DFT results

At the DFT (PBEsol) level, the Cu_Zn defect in ilmenite-type ZnSnO3 [R-3] (1 in every 8 substituted) shows a unit-cell parameter a of 5.313 Å, a c of 14.03 Å, a mean distance between the dopant and its 6 nearest neighbours of 2.133 Å and a volume change per atom of -0.190 %.
According to DFT (PBEsol), HfMoSi [Pnma] has a volume of 16.2 Å^3/atom.